First-principles data

Formula & System & Method & Remark & Net Mo growth per cycle (300 °C) [atoms/nm²] & Net Mo growth per cycle (400 °C) [atoms/nm²] \\
\hline
thermal ALD of Mo on Mo(110) from MoH2(EtCp)2, then O2, then NH3 & doses: 10 Pa for 2 s then 100 Pa for 10 s then 100 Pa for 10 s, with 5 s purges & a mean-field microkinetic model on RPBE//rev-vdW-DF2 (worse than guessing on published processes) & this model missed its lab check; the precursor already loosens a ligand as it lands; the model has no sink for the precursor's carbon, so any that stays limits growth; saturation is unsure, as dense layers rebuild the surface; self-limited growth; the precursor alone deposits more if its residues can form a compound & 10 & 3.2 \\